Crystal	Symmetry	System	Method	Remark	ZFS parameter D (spin-spin only) [MHz]	Spin-spin ZFS parameter abs(ESS) [MHz]
α-Al2O3	R-3c, no. 167	nitrogen–nitrogen complex (N_{O}–N_{O}), charge state +2, total spin 1, approximate point group C1	DD-PBE0 on HSE06 geometries	such values missed their lab check; not corrected for spin contamination	20883	198
3C-SiC	F-43m, no. 216	boron substituting for carbon, 3C structure, net charge +1, electron spin 1, approximate point group C3v	DD-PBE0 on HSE06 geometries	such values missed their lab check; the ground state is unsure; not corrected for spin contamination	2997	0.00
w-AlN	-	silicon substituting for nitrogen, q = +1, S = 1, approx. Cs point group	HSE06	such values missed their lab check; not corrected for spin contamination	4510	179
rock-salt MgO	-	carbon substituting for oxygen, Q = 0, S = 1, symmetry ≈ D3d	HSE06	such values missed their lab check; not corrected for spin contamination	20711	0.00
monoclinic InGaZnO4	P2/m, no. 10	nitrogen interstitial, row-ordered Ga/Zn, charge state +1, S = 1, approximately Cs symmetry	r2SCAN on HSE06 geometries	such values missed their lab check; this charge is never the stable one; not corrected for spin contamination; values under 150 MHz may be the supercell's	33519	147
cubic BN	F-43m, no. 216	native nitrogen interstitial, defect charge +1, total spin 1, point group approx. D2d	PBEsol on HSE06 geometries	such values missed their lab check; not corrected for spin contamination	7338	0.00
cubic Y2O3	Ia-3	N on O's site, charge +3, spin 1, about C1 symmetry	r2SCAN on HSE06 geometries	such values missed their lab check; this charge is never the stable one; not corrected for spin contamination	36350	233
α-quartz GeO2	-	nitrogen substituting for oxygen, charge state +1, total spin 1, approximate point group C1	DD-PBE0 on HSE06 geometries	such values missed their lab check; a lower, rearranged state exists; not corrected for spin contamination	53630	228